DFT results

| Compound | System | Theory | Remark | Result |
|---|---|---|---|---|
| single-layer MoS2 with one upper-sublayer S vacancy per 16 upper-sublayer S atoms | etch step CH3Cl(g) → CH3 (near the surface, with no covalent bond to it) + Cl (on 3 Mo) (CH3Cl breaking its C-Cl bond), 1.40 nm² slab model | transition-state theory on r²SCAN+rVV10 | not checked against measurements | base-10 logarithm of the reaction rate in s⁻¹ per unoccupied site, starting from the gaseous reactant at 1 Torr and 25 °C -6.2; base-10 logarithm of the reaction rate in s⁻¹ per unoccupied site, starting from the gaseous reactant at 1 Torr and 250 °C -2.5; base-10 logarithm of the reaction rate in s⁻¹ per unoccupied site, starting from the gaseous reactant at 1 Torr and 600 °C -0.3; common logarithm of the rate coefficient in s⁻¹ for crossing the barrier from the adsorbed state at 25 °C -1.5; common logarithm of the rate coefficient in s⁻¹ for crossing the barrier from the adsorbed state at 250 °C 3.8; common logarithm of the rate coefficient in s⁻¹ for crossing the barrier from the adsorbed state at 600 °C 6.7 |
| elementary step MoI4* → MoI3* + I* on tetragonal MoSi2(112) (Si termination) with CH3 pre-adsorbed at 6.5 per nm² | lateral cell area: 1.24 nm² | RPBE//rev-vdW-DF2 | the layer has a lower arrangement that the search missed; the barrier may be far too high, as the path may not begin at the reactant's lowest pose; the surface itself rearranges; the layer rearranges into a higher form than its reference, and a lower one may exist; close to its periodic image, so may depend on the cell's size; may include a further rebuilding of the surface; getting through the layer probably has a higher barrier | transition-state energy referenced to the vapour-phase reactant 3.76 eV |
| amorphous indium gallium zinc oxide (In:Ga:Zn = 2:1:3 in atomic ratio) with interstitial oxygen | at a site where it rests at charge 0 as a peroxide ion, with O bonded to Zn at 1.98 Å, Zn at 2.06 Å, Zn at 2.07 Å, and O bonded to Zn at 1.92 Å, In at 2.20 Å | HISS | a learned potential made the glass; not checked against measurements, and a related check on crystals missed; one site in one model | trap depth E_c − E_t (0/2-) 1.16 eV; trap level E_t − E_v (0/2-) 1.99 eV |
| amorphous La2O3 with one added Co atom | E_F at midgap | r²SCAN+rVV10 on r²SCAN geometries | not checked against measurements; a learned potential made the glass | equilibrium charge state 1 e |